Simulation summary

Compound  Case  Theory  ¹¹B quadrupolar coupling constant C_Q [MHz]  Local spin population from Voronoi analysis [electrons]
c-BN  B self-interstitial (B_i), charge 0, spin 1/2, about C2v symmetry, nucleus: B with 4 N at 1.52 to 1.57 Å, 3.55 Å from the atom with the most spin, mean of 4 alike  r2SCAN on HSE06 geometries  0.27  0.005